At the DD-PBE0 level, O7Sc3Ta (space group C2221) shows a calculated Eg (direct) of 5.574 eV.
At the r2SCAN level, A-type lanthanum sesquioxide (-1% uniaxial strain along [1-100]) shows a calculated Eg (direct) of 4.364 eV. When La2O3 (C-form, Ia-3) is measured, the optical gap is 5.6 eV (film, onset of strong absorption, UV absorption edge).
According to PBEsol, Bi4O2S2SeTe (space group Cm) has a calculated Eg (direct) of 0.742 eV.
At the HSE03 level, O9Sr3Ti2Zr (space group P-3m1) (+2.4% biaxial strain in the (0001) plane, other dimensions held) shows a calculated Eg (direct) of 3.461 eV.
According to TASK, CdSSe2Zn2 (space group Imm2) (on the lattice of MgZn2SSe2) has a calculated Eg (direct) of 2.663 eV.
According to HSE12s, BrIPb (space group R-3m) (+1% biaxial strain in the (0001) plane) has a calculated Eg (direct) of 2.943 eV.
At the r2SCAN level, Mg2SiO4 (space group Fd-3m) (-3.6% biaxial strain in the (001) plane, other dimensions held) shows a calculated Eg (direct) of 6.703 eV. Experiment gives unstrained Mg2SiO4 (forsterite, Pnma) an optical gap of 7.5 eV (single crystal, onset of absorption, possibly excitonic, band gap may be higher, optical transmission).
At the HSE06 level, Ag2Ga3LiO6 (space group C2/m) shows a calculated Eg (direct) of 2.581 eV.
At the HSE06 level, Al5AsGaP5 (space group Cm) (-2% biaxial strain in the (001) plane) shows a calculated Eg (direct) of 2.269 eV.
At the r²SCAN+rVV10 level, H2GaBr5 (space group P1) shows a calculated Eg (direct) of 3.883 eV.
According to DD-r²SCANH, GaNbO4 (gallium orthoniobate) (space group P21212) has a calculated Eg (direct) of 4.324 eV.
At the r²SCAN+rVV10 level, Br2PtTe (space group P21/m) shows a calculated Eg (direct) of 1.625 eV.